{"compound": "ZrNb2N3", "space_group": "P-6m2", "system": "S substituting for N (site 1 of 3), 1 in 24", "method": "AM05", "density of states N(E) averaged over approximately EF ± 0.4 eV [states/eV per atom]": 0.312}